Simulation summary

Compound & System & Theory & Mean distance to the nearest neighbour [Å] & Distance between the film's outermost nuclei [Å] & Shortest distance between two atoms [Å] \\
\hline
B-tantalum pentoxide(001) slab & 5.4 Å film & r2SCAN & 1.829 & 5.202 & 1.737 \\